[r²SCAN] Ge [Fd-3m, no. 227], N on an interstitial site at the 90° Lomer dislocation, Burgers vector 1/2⟨110⟩, line along ⟨110⟩, glide plane (001), core structure: 5/7 ring, one defect per 16.1 Å of line (remark: the crystal between the cell's cores is strongly sheared): distance between nitrogen and its closest atom in the bulk, charge +1 = 1.81 Å, Löwdin charge of N in the bulk, charge state +1 = -0.83 e